Calculated properties

Compound & Symmetry & Case & Method & Remark & Maximum zone-center phonon frequency (no LO-TO splitting) [cm⁻¹] \\
\hline
MnCo2Al & Fm-3m & +1.2% biaxial strain in the (111) plane & r2SCAN meta-GGA & without LO-TO splitting & 358 \\